Calculated properties

Within r2SCAN meta-GGA, palladium sulfate (PdSO₄) (C2/c) is found to have an incompressibility of 25 GPa.
B1 N1 Zr2 (R3̄m) was studied in r2SCAN meta-GGA, where its E_f equals -1.4 eV/atom.
Cr22 O72 Re1 V1 (Pm) was studied in HSE06 hybrid DFT, where its computed band gap E_g equals 1.6 eV.
Cs1 F2 O5 Ta1 W1 (Cm) was studied in r²SCAN+rVV10, where its net spin moment equals 0.0 μB/atom.